Q: What does GGA-PBEsol give for the (001) surface plane of tetragonal Al2HfGe (I4/mmm)?
A: The surface formation energy is 1.4 J m⁻².

Task: estimate the r²SCAN result for the (110) surface of Sr3LaZr4AsO11 (P21) (remark: may be polar).
Answer: surface formation energy 1.2 J m⁻²

Task: estimate the r²SCAN result for the (112) surface plane of tetragonal AlTi3 (I4/mmm).
Answer: surface formation energy 1.9 J m⁻²

Task: estimate the r²SCAN result for the (210) surface plane of tetragonal Ga6CoNa (P4/mmm) (spin-unpolarized).
Answer: surface formation energy 0.9 J m⁻²

Task: estimate the r²SCAN result for the (001) surface plane of triclinic Mn3Co5Pb3BaF24 (P1) (remark: may be polar).
Answer: surface formation energy 0.4 J m⁻²

Q: What does r²SCAN give for the (0001) surface plane of rhombohedral MgBiO3 (R3)?
A: The surface formation energy is 0.6 J m⁻².

Task: estimate the r²SCAN result for the (001) surface plane of orthorhombic Zr6GeSi (Amm2).
Answer: surface formation energy 1.6 J m⁻²

Task: estimate the r²SCAN result for the (010) surface plane of orthorhombic GaMo3Si5 (Pnma).
Answer: surface formation energy 2.2 J m⁻²

Task: estimate the r2SCAN+rVV10 result for the (103) surface plane of tetragonal SnPt2Sc2Te (P-4m2) (remark: may be polar).
Answer: surface formation energy 1.5 J m⁻²

Q: What does r²SCAN give for the (001) surface plane of orthorhombic WTa7Si16 (F222)?
A: The surface formation energy is 2.4 J m⁻².

Task: estimate the r²SCAN result for the (110) surface plane of triclinic RhSc6Bi8Sr16TlO48 (P-1) (remark: may be polar).
Answer: surface formation energy 1.1 J m⁻²

Q: What does r2SCAN+rVV10 give for the (01-13) surface plane of trigonal ThLaCsGeS2 (P3m1)?
A: The surface formation energy is 0.6 J m⁻².

Q: What does r²SCAN give for the (011) surface plane of MnP-type MoAs?
A: The surface formation energy is 1.4 J m⁻².

Task: estimate the r²SCAN result for the (001) surface of YIrZn (Pnma).
Answer: surface formation energy 1.5 J m⁻²

Task: estimate the r²SCAN result for the (111) surface plane of cubic Cu2P (Fm-3m).
Answer: surface formation energy 0.8 J m⁻²

Q: What does r²SCAN give for the (111) surface plane of orthorhombic WHf16Mg15N32 (Pmm2) (remark: may be polar)?
A: The surface formation energy is 5.0 J m⁻².

Task: estimate the r²SCAN result for the (0001) surface plane of trigonal Au2Zr4C3 (P-3m1).
Answer: surface formation energy 0.8 J m⁻²

Q: What does r²SCAN give for the (011) surface plane of orthorhombic Cr2AgF7 (Imma)?
A: The surface formation energy is 0.7 J m⁻².

Q: What does r2SCAN+rVV10 give for the (01-18) surface of Cd6Te5S (P3m1)?
A: The surface formation energy is 0.4 J m⁻².

Task: estimate the r2SCAN+D4 result for the (021) surface plane of orthorhombic Nb2S (Fmm2).
Answer: surface formation energy 2.0 J m⁻²

Q: What does r²SCAN give for the (02-21) surface of Pd3Cu (P-3m1)?
A: The surface formation energy is 1.5 J m⁻².

Q: What does r²SCAN give for the (111) surface plane of orthorhombic Ir3Ni2La (Amm2) (spin-unpolarized)?
A: The surface formation energy is 2.0 J m⁻².

Task: estimate the r2SCAN+rVV10 result for the (211) surface of KGaTe2 (I4/mcm).
Answer: surface formation energy 0.3 J m⁻²

Task: estimate the r²SCAN result for the (010) surface of ZnBeAlPN4 (P21/c).
Answer: surface formation energy 1.6 J m⁻²

Q: What does r²SCAN give for the (11-20) surface plane of rhombohedral Al8Ga7SbAs16 (R3m)?
A: The surface formation energy is 0.7 J m⁻².

Q: What does r2SCAN+D4 give for the (001) surface of Ra2P (I-42d)?
A: The surface formation energy is 0.5 J m⁻².

Q: What does r2SCAN+rVV10 give for the (0001) surface plane of rhombohedral Pt2BiP7F24 (R3m)?
A: The surface formation energy is 0.2 J m⁻².

Q: What does r²SCAN give for the (10-10) surface plane of hexagonal PbZnZr (P63/mmc)?
A: The surface formation energy is 0.6 J m⁻².

Q: What does r²SCAN give for the (02-21) surface of LaAgTi2O6 (R32)?
A: The surface formation energy is 1.0 J m⁻².

Task: estimate the r²SCAN result for the (210) surface plane of tetragonal Be3Cu (P-4m2).
Answer: surface formation energy 2.5 J m⁻²

Q: What does r²SCAN give for the (10-10) surface plane of 2H delafossite AlAuO2?
A: The surface formation energy is 1.1 J m⁻².

Task: estimate the GGA-PBEsol result for the (10-1) surface of MnAg3In2 (Pm).
Answer: surface formation energy 0.9 J m⁻²